DFT results

Calculations on the gas-phase ion-pair formation e⁻ + S(OH)(OiPr) → S(OiPr)⁺ + OH⁻ + e⁻ with B2GP-PLYP-D3(BJ)//ωB97X-D3(BJ) (remark: not checked against measurements) yield a 0 K thermochemical threshold energy of 9.57 eV.

With PBEsol + defect scattering theory, we obtain for off-center N on Rh's site in RhSi (rhodium silicide) (Pnma, #62) (remark: not checked against measurements; only the initial slope, as a whole at.% may add far less; may depend on the cell's size) an orientationally averaged specific residual resistivity (dilute limit) of 219 μΩ cm per at.%.